Computed values

tetragonal Sr4NpN5 (#79) by r2SCAN meta-GGA => mh* (ab plane) 1.6 m₀, c-axis hole effective mass 3.9 m₀
triclinic C14H20CoN18S2 (#2) by r²SCAN+rVV10 => m*h (∥ [1−11]) 5.1 m₀